Calculated properties

- Y<sub>6</sub>GeTe<sub>5</sub> [#12]: r2SCAN+rVV10 band centre from the Fermi level (filled shells, Te 5s) -12.76 eV, electrons per atom (filled shells, Te 5p) 4.6, band centre from the Fermi level (filled shells, Te 5p) -4.42 eV
- Ti<sub>8</sub>MnAl<sub>2</sub> [#71]: r2SCAN net magnetic moment 0.00 μB/atom